Calculations on rock-salt SmTe (Fm-3m) (4f electrons in the valence) with DFT (PBE) yield a spin moment at the Sm site of 5.77 Bohr magnetons.